First-principles data

crystal & space group & system & method & theoretical band gap [eV] \\
\hline
Ga2BN2As & No. 44 & - & vdW-DF-cx & 0.65 \\
K2RbCl3 & No. 71 & (010) slab, 6.4 Å thick & PBE0@PBE & 6.79 \\